{"formula": "trigonal ScAlP2", "sg": "P3m1, no. 156", "case": "external pressure of 4 GPa", "xc": "GGA-PBE", "computed band gap [eV]": 1.61}
{"formula": "tetragonal W3MoO12", "sg": "P4, no. 75", "case": "biaxially strained by +1.5% in the (001) plane", "xc": "GGA-PBE", "volume [Å³ per atom]": 14.5}
{"formula": "trigonal GeSi3C3Sn", "sg": "P3m1, no. 156", "case": "biaxially strained by +1.5% in the (0001) plane", "xc": "GGA-PBEsol", "density of states within about 0.2 eV of the Fermi energy [states/eV per atom]": 0.126, "mean biaxial stress (tension positive) [GPa]": 3.615}
{"formula": "Mn2Pd3Sn", "sg": "P-3m1", "xc": "GGA-PBE", "largest single-site spin moment (m_max) [μ_B]": 4.000}